DFT results

RPBE run on Nb at the Σ11 (332) symmetric tilt grain boundary about [1-10] in bcc Mo, areal solute density 1/0.93 nm⁻² (remark: only its sign in r2SCAN was checked against measurements) finished: effect of solute on work of separation, per solute atom, Rice-Wang (positive = cohesion-enhancing, negative = embrittling), without solute rearrangement to other surface sites = 0.14 eV
r2SCAN run on a-InGaZnO (In:Ga:Zn = 5:1:3), In atom (bonded to 5 O; 3.04 Å from the defect) at an O vacancy holding two H (charge +2; as one H on metal and a hydroxyl; the missing O was bonded to 3 In and 1 Zn; nearest metals In at 2.1 Å, In at 2.1 Å, In at 2.6 Å, Zn at 2.7 Å and In at 3.6 Å) (remark: not checked against measurements; a learned potential made the glass; includes a lasting rearrangement of the glass; without the cell's charged background, about 0.2 eV higher per unit of positive charge; with the core hole its sign may differ) finished: In 1s BE shift (initial state only) vs. mean In BE of the defect-free film = 0.28 eV, initial-state contribution to the In 1s binding energy shift, referenced to the same atom with no defect present = 0.07 eV
r²SCAN+rVV10//rev-vdW-DF2 run on elementary step CH₃CH₂CH₂CH₃* + * → CH₃CH₂CH₂CH₂* + H* on Co(0001) (remark: not checked against measurements) finished: reaction energy at infinite separation of the adsorbed species = -0.23 eV
HSE06 (partly with r²SCAN force constants) + T-matrix and Boltzmann transport run on ZnInGaO4 in R3m, Er on In's site, ordered model, neutral, averaged over directions (remark: the same calculation in r2SCAN missed its lab check; the real, disordered material conducts heat much less well) finished: defect concentration at which κ_latt(300 K) is 10% below its defect-free value = 8.5e+19 per cm³
rev-vdW-DF2 run on BH3 adsorbed on Ru(0001) precovered with 5.9 Cl per nm², 1.02 nm² cell finished: minimum bond length from adsorbed-species boron to surface ruthenium = 2.21 angstrom, minimum bond length from adsorbed-species hydrogen to surface ruthenium = 1.74 angstrom, d_max(B-H) within the adsorbate = 1.38 angstrom
vdW-DF2 run on SiCl4 adsorbed on TiN(111), with a full layer of O in the places of the next N, coverage 1.08 per nm², intact (remark: not checked against measurements; an idealized termination) finished: energy of adsorption, negative when adsorption is favorable = -0.40 eV
LAK on r²SCAN geometries run on amorphous ternary oxide containing indium and zinc in a mole ratio of 1 to 3, O atom (bonded to 1 In and 3 Zn at 1.91 to 2.22 Å), pristine, quenched model 3 (remark: such values missed their lab check; a learned potential made the glass) finished: ¹⁷O C_Q = 1.28 MHz
r²SCAN+rVV10 run on rearranged F-containing amorphous SiO₂ after replacement of 4.1 O/nm² with 2 F each, simulation cell with a 1.45 nm² cross-section parallel to the surface (remark: a rebuilt layer, which a real surface needn't reach; one patch of a glass that a learned potential made) finished: vacuum potential energy step change from the unmodified surface, relative to the deep-slab potential = 0.11 eV
RPBE + transition-state theory with r²SCAN vibrations run on TiSi2 in Fddd, Si vacancy, with a the shortest axis and c the longest (remark: the same calculation in r2SCAN missed its lab check on diffusion in compounds) finished: log10 Dd ∥ c (defect diffusivity in cm²/s, T = 300 °C) = -7.9
HSE06-D3(BJ)//r²SCAN+rVV10 run on H/Si(100)-(2×1) at one H per dimer atom, reaction Hf(NEtMe)4 → Hf(NEtMe)3* + NEtMe* (opening one of the surface's Si-Si bonds; Hf(NEtMe)4 = tetrakis(ethylmethylamido)hafnium), cell footprint 1.18 nm² (remark: not checked against measurements) finished: reaction energy to the adsorbed products relative to the separated reactants (annealed surface) = -0.50 eV
transition-state theory on optB88-vdW//r²SCAN+rVV10 run on amorphous Si3N4 with 4.3 NH2 and 4.3 NH per nm², WCl5 adsorbed on a full inhibitor layer of acetic acid (bound by AcOH + NH2* → C2H3O2* + NH3; 4.3 per nm²), 1.16 nm² cell (remark: not checked against measurements; one patch of a glass that a learned potential made; the slab has a lower form; with estimated vibrations) finished: Arrhenius activation energy of molecular desorption at 400 °C = 0.98 eV, log10 k_des (k_des in s⁻¹) for desorption of the intact molecule at 250 °C = 8.1, log10 k_des (k_des in s⁻¹) for desorption of the intact molecule at 400 °C = 10.2, log10 k_des (k_des in s⁻¹) for desorption of the intact molecule at 550 °C = 11.5
PBEsol on r²SCAN geometries run on a-HfO₂ between two TiN(001) contacts (5.2 extra O/nm²), interstitial O (2.3 Å into the electrode from the electrode's outer plane; nearest its centre are O at 0.0 Å, Ti at 2.1 Å and Ti at 2.2 Å) in a stack (remark: atoms' shifts narrowly missed their lab check; one small model of the interface; the stack has a lower, rebuilt form; includes a wider rearrangement of the stack) finished: defect-induced N 1s core-level binding energy shift (initial-state approximation, mean of 3 atoms at 2.9 Å from the defect centre, higher-valued of 2 groups there) = 0.01 eV, initial-state ΔBE(N 1s) due to the defect (single atom, 3rd highest ΔBE of 3 site types 3.0 Å from defect center) = -0.11 eV, initial-state N 1s binding-energy shift caused by the defect (mean over 3 atoms 3.0 Å from the defect's centre, the 2nd highest in value of 3 sorts there) = 0.00 eV, initial-state N 1s BE shift due to the defect for the atom with the highest of 3 distinct values 3.0 Å from its center = 0.05 eV
B2GP-PLYP-D3(BJ)//ωB97X-D3(BJ) run on the gas-phase dissociation YH2 → YH + H (remark: not checked against measurements) finished: bond cleavage energy at 0 K = 2.52 eV
harmonic transition-state theory on RPBE//rev-vdW-DF2 run on I loss from adsorbed cyclo[CH(SiI)CHCHCHCH] to give adsorbed cyclo[CH(Si)CHCHCHCH] and adsorbed I on Sc/Si-terminated ScSi(010) (axes ordered c < a < b) (remark: the program warned about an electronic state; the path may rise further; a lower path, on which other bonds change too, may exist; the barrier may be far too high, as the path may not begin at the reactant's lowest pose; only an estimate, as no saddle converged) finished: log10 of the reverse rate constant in s⁻¹ at 300 °C, per site at unit coverages = -11.2
r²SCAN-D4//ωB97X-D3(BJ) run on GeH₃(NH₂) → GeH₃ + NH₂ (gas phase) (remark: not checked against measurements) finished: bond cleavage energy at 0 K = 3.31 eV
ωB97X-D3(BJ) run on gaseous GaCl2(OiPr), name: dichloro(isopropoxo)gallium finished: Hirshfeld charge on Ga = 0.57 e, lowest Hirshfeld partial charge on any Cl atom = -0.20 e, maximum Cl partial atomic charge (Hirshfeld) = -0.18 e, net charge on the O-i-Pr group from Hirshfeld population analysis = -0.19 e